r2SCAN+rVV10 run on gaseous tetramethoxysilane (Si(OMe)4), Si atom (bonded to 4 O), isolated gas-phase molecule finished: length of the Si–O bond = 1.62 Å
r2SCAN+rVV10 run on trimethylsilylated α-cristobalite SiO2(101) (2.4 OSiMe3/nm², 2.4 OH/nm²), surface Si atom (bonded to O and 2 C, and to O of the adsorbate; 1.4 Å below the adsorbate-free surface's top heavy atom) beside reacted benzaldehyde (turned into C8H9O (with CH3 from the slab, on Si)), adsorbed at an areal density of 0.61/nm² (remark: one of several forms of this termination; other products may be lower) finished: length of the Si–O bond = 1.65 Å, length of the Si–C bond = 1.86 Å, Si(surface)-O(adsorbate) bond distance = 1.64 Å
HSE06 at r2SCAN's lattice run on rutile germanium dioxide, V_Ge-Si_Ge, charge state -4, C1 symmetry, close to Cs finished: d_min(Si–O) at the defect = 1.654 Å
r2SCAN+rVV10 run on Mo(110) (clean surface), Si atom (bonded to O and 3 C) of intact adsorbed SiMe3(OEt), adsorbed at an areal density of 0.89/nm² finished: length of the Si–O bond = 1.71 Å, shortest Si–C bond = 1.86 Å, longest Si–C bond = 1.87 Å, height above the topmost non-hydrogen atom of the adsorbate-free surface = 3.5 Å
r2SCAN+rVV10 run on Si(100)-2×1 surface saturated with H–Si–Si–OH dimers, all oriented the same way within a row, surface Si atom (bonded to O and 2 Si, and to O of the adsorbate; 1.4 Å below the adsorbate-free surface's top heavy atom) beside reacted HCOOH (inserted into a surface Si-Si bond), adsorbed at an areal density of 0.85/nm² (remark: other products may be lower) finished: length of the Si–O bond = 1.65 Å, shortest Si–Si bond length = 2.33 Å, d_max(Si–Si) = 2.36 Å, Si(surface)-O(adsorbate) bond distance = 1.65 Å
RPBE at r2SCAN's lattice run on HfO2 [Pca21], Si on Hf's site next to Zr on Hf's site, charge -2, C1 symmetry finished: d_min(Si–O) at the defect = 1.774 Å